Calculated properties

r2SCAN with independent particles and HSE06's gap, where absorption reaches 1 per μm predicts that K2CaH4 [I4/mmm] (gap: HSE06, wavelength: 589, thickness: 500) (remark: by direct transitions alone, 0.08 eV above the indirect gap) has a photon energy at which the absorption coefficient reaches 1 μm⁻¹ of 4.64 eV. r2SCAN with independent particles and G0W0's gap, where absorption reaches 1 per μm predicts that wolframite-type scandium niobate [P2/c] (gap: G0W0, wavelength: 589, thickness: 500) (remark: by direct transitions alone, 0.10 eV above the indirect gap) has a photon energy at which the absorption coefficient reaches 1 μm⁻¹ of 5.67 eV. r2SCAN+U with independent particles and HSE06's gap, where absorption reaches 1 per μm predicts that Ba5Y8Mn4O21 [I4/m] (gap: HSE06, wavelength: 589, thickness: 500) (remark: 0.81 eV above the gap) has a photon energy at which the absorption coefficient reaches 1 μm⁻¹ of 4.13 eV. r2SCAN with independent particles and HSE06's gap, where absorption reaches 1 per μm gives Hf2(CN2)N2 [P-3m1] (gap: HSE06, wavelength: 589, thickness: 500) (remark: by direct transitions alone, 0.68 eV above the indirect gap) a photon energy at which the absorption coefficient reaches 1 μm⁻¹ of 4.22 eV. r2SCAN with independent particles and HSE06's gap, where absorption reaches 1 per μm gives Na2ZnNb(PO4)3 [Cc] (gap: HSE06, wavelength: 589, thickness: 500) a photon energy at which the absorption coefficient reaches 1 μm⁻¹ of 4.15 eV. r2SCAN with independent particles and G0W0's gap, where absorption reaches 1 per μm gives tantalum borate (TaBO4) [I4_1/amd] (gap: G0W0, wavelength: 589, thickness: 500) (remark: by direct transitions alone, 0.17 eV above the indirect gap) a photon energy at which the absorption coefficient reaches 1 μm⁻¹ of 5.80 eV. r2SCAN+rVV10 with independent particles and G0W0's gap, where absorption reaches 1 per μm gives chalcopyrite MgSnAs2 [I-42d] (gap: G0W0, wavelength: 589, thickness: 500) a photon energy at which the absorption coefficient reaches 1 μm⁻¹ of 1.59 eV. r2SCAN with independent particles and HSE06's gap, where absorption reaches 1 per μm predicts that Cu7TlP16 [P1] (gap: HSE06, wavelength: 589, thickness: 500) (remark: by direct transitions alone, 0.55 eV above the indirect gap) has a photon energy at which the absorption coefficient reaches 1 μm⁻¹ of 1.12 eV. r2SCAN with independent particles and HSE06's gap, where absorption reaches 1 per μm gives BaMgPF [P4/nmm] (gap: HSE06, wavelength: 415, thickness: 500) (remark: 0.68 eV above the gap) a photon energy at which the absorption coefficient reaches 1 μm⁻¹ of 3.14 eV. r2SCAN+U with independent particles and HSE06's gap, where absorption reaches 1 per μm predicts that ScVO3 [Ibca] (gap: HSE06, wavelength: 589, thickness: 500) (remark: by direct transitions alone, 0.23 eV above the indirect gap) has a photon energy at which the absorption coefficient reaches 1 μm⁻¹ of 2.77 eV. r2SCAN with independent particles and HSE06's gap, where absorption reaches 1 per μm predicts that ordered Cd0.5Zn0.5Te [I-42d] (gap: HSE06, wavelength: 589, thickness: 500) has a photon energy at which the absorption coefficient reaches 1 μm⁻¹ of 1.83 eV. r2SCAN with independent particles and HSE06's gap, where absorption reaches 1 per μm gives potassium lanthanum sulfide (KLaS2) [R-3m] (gap: HSE06, wavelength: 589, thickness: 500) (remark: by direct transitions alone, 0.30 eV above the indirect gap) a photon energy at which the absorption coefficient reaches 1 μm⁻¹ of 3.82 eV. r2SCAN+rVV10 with independent particles and HSE06's gap, where absorption reaches 1 per μm predicts that Cd3TeS2 [Fdd2] (gap: HSE06, wavelength: 589, thickness: 500) has a photon energy at which the absorption coefficient reaches 1 μm⁻¹ of 1.77 eV. r2SCAN with independent particles and HSE06's gap, where absorption reaches 1 per μm predicts that wurtzite-stannite copper cadmium germanium sulfide (gap: HSE06, wavelength: 589, thickness: 500) has a photon energy at which the absorption coefficient reaches 1 μm⁻¹ of 1.83 eV. r2SCAN with independent particles and HSE06's gap, where absorption reaches 1 per μm gives CuGa3P2Se2 [P-4m2] (gap: HSE06, wavelength: 589, thickness: 500) a photon energy at which the absorption coefficient reaches 1 μm⁻¹ of 1.65 eV. r2SCAN with independent particles and HSE06's gap, where absorption reaches 1 per μm gives Ca3SbN [Pm-3m] (gap: HSE06, wavelength: 589, thickness: 500) a photon energy at which the absorption coefficient reaches 1 μm⁻¹ of 1.12 eV. r2SCAN with independent particles and HSE06's gap, where absorption reaches 1 per μm predicts that ScSbTe3 [R3m] (gap: HSE06, wavelength: 589, thickness: 500) (remark: by direct transitions alone, 0.08 eV above the indirect gap) has a photon energy at which the absorption coefficient reaches 1 μm⁻¹ of 1.02 eV. r2SCAN with independent particles and HSE06's gap, where absorption reaches 1 per μm gives ilmenite-type MnGeO3 [R-3] (gap: HSE06, wavelength: 589, thickness: 500) (remark: by direct transitions alone, 0.57 eV above the indirect gap) a photon energy at which the absorption coefficient reaches 1 μm⁻¹ of 4.12 eV. r2SCAN with independent particles and HSE06's gap, where absorption reaches 1 per μm gives Bi12FeTa3O28 [P1] (gap: HSE06, wavelength: 589, thickness: 500) a photon energy at which the absorption coefficient reaches 1 μm⁻¹ of 1.27 eV. r2SCAN with independent particles and HSE06's gap, where absorption reaches 1 per μm predicts that hafnium orthosilicate (HfSiO4) [I4_1/amd] (gap: HSE06, wavelength: 193, thickness: 500) (remark: by direct transitions alone, 0.39 eV above the indirect gap) has a photon energy at which the absorption coefficient reaches 1 μm⁻¹ of 7.63 eV. r2SCAN with independent particles and HSE06's gap, where absorption reaches 1 per μm gives Ba3Ga2O6 [I4/mmm] (gap: HSE06, wavelength: 589, thickness: 500) (remark: by direct transitions alone, 0.53 eV above the indirect gap) a photon energy at which the absorption coefficient reaches 1 μm⁻¹ of 2.98 eV. r2SCAN with independent particles and HSE06's gap, where absorption reaches 1 per μm gives Be2Si2AsP3 [C2] (gap: HSE06, wavelength: 589, thickness: 500) (remark: by direct transitions alone, 1.39 eV above the indirect gap) a photon energy at which the absorption coefficient reaches 1 μm⁻¹ of 3.04 eV. r2SCAN with independent particles and G0W0's gap, where absorption reaches 1 per μm predicts that ordered ZnSe0.75S0.25 [P-43m] (gap: G0W0, wavelength: 589, thickness: 500) has a photon energy at which the absorption coefficient reaches 1 μm⁻¹ of 2.91 eV. r2SCAN+rVV10 with independent particles and HSE06's gap, where absorption reaches 1 per μm predicts that ordered Sb2Se2.625S0.375 [P-1] (gap: HSE06, wavelength: 589, thickness: 500) (remark: by direct transitions alone, 0.13 eV above the indirect gap) has a photon energy at which the absorption coefficient reaches 1 μm⁻¹ of 1.60 eV.